With r2SCAN+rVV10, we obtain for K4Au2O [I4/mmm] a net magnetic moment μ of 0.00 Bohr magnetons per atom.

With r²SCAN, we obtain for Y2Th5O13 [R3m] a formation energy from the elements of -4.05 eV per atom.

With r²SCAN, we obtain for LuReB4 (lutetium rhenium boride) [Cmmm] a formation energy from the elements of -0.63 eV per atom.

Calculations on Ag2Ge2Sr3Te [P63/mmc] with r²SCAN yield a calculated Eg of 0.00 eV.